Compound & System & Theory & Mo-F bond length (bond that breaks during the reaction) [Å] & Molybdenum-fluorine bond order from Mayer analysis for the bond that the reaction breaks & H-O bond length (bond that breaks during the reaction) [Å] & Hydrogen-oxygen bond order from Mayer analysis for the bond that the reaction breaks & Mo–O distance (bond formed in the reaction) [Å] & Mo–O Mayer BO (bond made in the reaction) \\
\hline
pre-reactive complex for the protonolysis reaction MoF5 + HCOOH → Mo(HCOO)F4 + HF in the gas phase & doublet state & ωB97X-D3(BJ) & 1.95 & 0.67 & 1.01 & 0.86 & 2.18 & 0.40 \\